{"formula": "hydroxylated m-HfO2(-111) with 2.3 terminal and 2.3 bridging OH groups per nm²", "case": "band of the rock of CH2 bonded to C and Si (mixed with the rock of CH3 bonded to C; rock of CH2 bonded to two C; the higher in wavenumber of 2 such; one mode per cell) at the reacting site after the step O-H* + Si(nPr)Cl3 → O-Si(nPr)Cl2* + HCl, 1.3 nm² cell", "xc": "DFT (PBEsol)", "remark": "not checked against measurements; the product may have lower forms; rough, from few k-points", "sum of the two in-plane components of the infrared intensity per cell [km/mol]": 11}